Calculations on the F_O-H_i associate in zircon-type ZrSiO4 (in its lowest form at each charge) with HSE06 (remark: the supercell may bias an open shell's anisotropy; not checked against measurements) yield a lowest of the three principal elastic dipole components, charge -1, Fermi level pinned to the VBM (positive = lattice dilation) of 5.4 eV, a P2 (principal elastic dipole components ordered P1 ≤ P2 ≤ P3, positive = expansive), q = -1, EF = E_VBM of 7.8 eV and a largest principal elastic dipole component, q = -1, Fermi level referenced to and set at the VBM (positive sign for lattice dilation) of 15.7 eV. With HSE06, we obtain for a Ge2Si≡Si• center near the interface of HfO2/SiO2 with Si0.75Ge0.25(001) coherently strained to Si (0.6 Å into the Si0.75Ge0.25 from interface 4, the lower (001) face of Si0.75Ge0.25 against SiO2, total charge 0, reaction: Si-H + NH3 → Si-NH2 + H2) (remark: one path at one site in one model; the bonds that change differ from those named; an end point may not be fully relaxed; more than one step, with one saddle converged; not checked against measurements) a TS energy vs. isolated neutral passivated site + NH3(g) of 1.95 eV. With r2SCAN + Landauer transport, we obtain for O at the (20-21)[1-210] symmetric tilt grain boundary in hcp Ru (interstitial, 1.39 solute atoms per nm²) (remark: this method missed its lab check on pure metals' clean boundaries; may not be converged) an additional specific resistance due to the solute of 0.058 fΩ m², a resistance-area product of 0.524 fΩ m², an electron reflection coefficient R (mean) of 44.1 % and a specific Landauer conductance (per unit area) of 0.8401 ×10¹⁵ S/m². Calculations on TiN (space group Fm-3m) (in uniaxial strain normal to (111), lateral lattice held) with GGA-PBEsol (remark: past the first instability in r2SCAN) yield a true tensile stress at 51% strain of 98.6 GPa.